First-principles data

Q: What does r2SCAN meta-GGA give for the complex formed by an O vacancy and F replacing O (V(O)–F(O)) in corundum (Al₂O₃) (charge state +1) (remark: such values missed their lab check)?
A: The defect-induced change in the 1s binding energy of one oxygen atom 3.9 Å from the center of the defect (initial-state model, relative to the perfect crystal) is 0.53 eV.

Task: estimate the r2SCAN meta-GGA result for the complex formed by F replacing O and C replacing O (F(O)–C(O)) in monoclinic HfO₂ (space group P2₁/c, monoclinic) (net charge -1, at one O lattice position having 4 Hf atoms 2.14 to 2.25 Å away and another having 3 Hf atoms 2.04 to 2.14 Å away) (remark: such values missed their lab check).
Answer: initial-state O 1s core-level binding-energy shift relative to the perfect crystal (single atom 2.7 Å from the defect center, lower value of the 2 inequivalent sites at that distance) -0.35 eV, initial-state chemical shift of the oxygen 1s binding energy, referenced to the perfect lattice, for the atom with the higher value of 2 distinct kinds lying 2.7 Å from the centre of the defect -0.27 eV, defect-induced change in the 1s binding energy of one oxygen atom 2.9 Å from the center of the defect (initial-state model, relative to the perfect crystal) -0.34 eV, defect-induced change in the 1s binding energy of one oxygen atom 3.0 Å from the center of the defect (initial-state model, relative to the perfect crystal) -0.35 eV, mean O 1s BE shift vs. defect-free bulk in the initial-state approximation (2 atoms 3.1 Å from the defect centre, lower-valued of 2 groups at this distance) -0.26 eV and initial-state chemical shift of the oxygen 1s binding energy, referenced to the perfect lattice, for the atom with the higher value of 2 distinct kinds lying 3.1 Å from the centre of the defect -0.19 eV

Q: What does r2SCAN meta-GGA give for the complex formed by an interstitial Na atom and S replacing O (Naᵢ–S(O)) in α-quartz SiO₂ (space group P3₂21, trigonal) (charge state -1) (remark: such values missed their lab check)?
A: The defect-induced change in the 1s binding energy of one oxygen atom 1.8 Å from the center of the defect (initial-state model, relative to the perfect crystal) is -0.72 eV, the defect-induced change in the 1s binding energy of one oxygen atom 2.0 Å from the center of the defect (initial-state model, relative to the perfect crystal) is -0.90 eV, the defect-induced change in the 1s binding energy of one oxygen atom 2.2 Å from the center of the defect (initial-state model, relative to the perfect crystal) is -1.33 eV, the defect-induced change in the 1s binding energy of one oxygen atom 3.2 Å from the center of the defect (initial-state model, relative to the perfect crystal) is -0.15 eV, the defect-induced change in the 1s binding energy of one oxygen atom 3.3 Å from the center of the defect (initial-state model, relative to the perfect crystal) is -0.92 eV and the defect-induced change in the 1s binding energy of one oxygen atom 3.5 Å from the center of the defect (initial-state model, relative to the perfect crystal) is -0.20 eV.

Task: estimate the r2SCAN meta-GGA result for the complex formed by an O vacancy and a Hf vacancy (V(O)–V(Hf)) in monoclinic ordered Hf₀.₅Zr₀.₅O₂ (space group Pc, monoclinic) (-2 charge state, polar o-phase, Hf and Zr ordered on alternate (001) planes, O site with O–Hf = 2.04–2.13 Å (×2) and O–Zr = 2.17 Å (×1)) (remark: such values missed their lab check).
Answer: defect-induced change in the 1s binding energy of one oxygen atom 2.2 Å from the center of the defect (initial-state model, relative to the perfect crystal) -0.75 eV, defect-induced change in the 1s binding energy of one oxygen atom 2.5 Å from the center of the defect (initial-state model, relative to the perfect crystal) -0.78 eV, defect-induced change in the 1s binding energy of one oxygen atom 2.7 Å from the center of the defect (initial-state model, relative to the perfect crystal) -0.98 eV, initial-state O 1s core-level binding-energy shift relative to the perfect crystal (single atom 2.8 Å from the defect center, lower value of the 2 inequivalent sites at that distance) -0.85 eV, initial-state chemical shift of the oxygen 1s binding energy, referenced to the perfect lattice, for the atom with the higher value of 2 distinct kinds lying 2.8 Å from the centre of the defect -0.12 eV and defect-induced change in the 1s binding energy of one oxygen atom 3.0 Å from the center of the defect (initial-state model, relative to the perfect crystal) -0.08 eV